{"compound": "zinc-blende InP", "space_group": "F-43m", "method": "r2SCAN and r2SCAN+rVV10", "ε(0)": 12.5, "measured": "static permittivity = 12.37 (table mostly at 300 K)"}
{"compound": "CuGa3P2Se2", "space_group": "No. 115", "method": "r2SCAN", "ε(0)": 11.6}
{"compound": "BeCdSn2P4", "space_group": "I-4", "method": "r2SCAN", "ε(0)": 12.7}
{"compound": "CrSiS3", "space_group": "No. 148", "method": "r2SCAN+rVV10 and HSE06", "ε(0)": 8.7}